DFT results

Formula & Symmetry & System & Theory & Remark & Result \\
\hline
Lu₃ScNi₂Ga₂ & I4mm & - & PBEsol & - & near-Fermi-level density of states (DOS, window half-width ≈ 0.4 eV) 0.567 states/eV per atom; ΔE_mix vs. P4/mmm Sc₂NiGa and P4/mmm Lu₂NiGa 5.771 meV per atom \\
TlIn₇Te₄ & Cm & - & r²SCAN & - & near-Fermi-level density of states (DOS, window half-width ≈ 0.4 eV) 0.294 states/eV per atom \\
BaMg₂AgGa & I4mm & neutral point defect Ga_Ag, 25 atoms per supercell & r²SCAN & - & near-Fermi-level density of states (DOS, window half-width ≈ 0.4 eV) 0.586 states/eV per atom \\
Ca₂PtNi₃ & R3̄m & point defect Ba_Ca, site fraction 1/8 & LDA & - & near-Fermi-level density of states (DOS, window half-width ≈ 0.4 eV) 0.763 states/eV per atom \\
Sr₂IrAuIn₄ & Amm2 & neutral point defect Au_Ir, 32 atoms per supercell & r²SCAN & - & near-Fermi-level density of states (DOS, window half-width ≈ 0.4 eV) 0.432 states/eV per atom \\
MnPdP & P31m & neutral point defect P_Mn, 27 atoms per supercell & HISS & - & near-Fermi-level density of states (DOS, window half-width ≈ 0.4 eV) 0.279 states/eV per atom; spin polarization P close to the Fermi level 10.78 %; total magnetic moment per cell 28.3 μ_B; maximum local spin moment 3.970 μ_B \\
Co₄B₃ & C2/c & neutral point defect Co_B (9-fold site), 42 atoms per supercell & HSE06 & doubtful: the cells may be in different spin or electronic states, so their differences needn't come from the stated change & near-Fermi-level density of states (DOS, window half-width ≈ 0.4 eV) 0.148 states/eV per atom; spin polarization P close to the Fermi level 46.01 %; total magnetic moment per cell 34 μ_B; maximum local spin moment 1.904 μ_B \\
Ti₃Ir₂CoGa₂Al & Amm2 & - & LDA & - & near-Fermi-level density of states (DOS, window half-width ≈ 0.4 eV) 0.634 states/eV per atom; spin polarization P close to the Fermi level 0.81 %; maximum local spin moment 0.135 μ_B \\
SrYPb6 & Fm-3m & - & LDA & - & near-Fermi-level density of states (DOS, window half-width ≈ 0.4 eV) 0.456 states/eV per atom \\
Be₁₂Pd & I4/mmm & neutral point defect Va_Be (site 2 of 3), 52 atoms per supercell & HSE06 & - & near-Fermi-level density of states (DOS, window half-width ≈ 0.4 eV) 0.127 states/eV per atom \\
Fe₇Co & R3̄m & - & LDA & - & near-Fermi-level density of states (DOS, window half-width ≈ 0.4 eV) 0.978 states/eV per atom; spin polarization P close to the Fermi level 15.48 %; maximum local spin moment 2.434 μ_B \\
Ge₂Si₅C & Cm & - & LDA & - & near-Fermi-level density of states (DOS, window half-width ≈ 0.4 eV) 0.081 states/eV per atom \\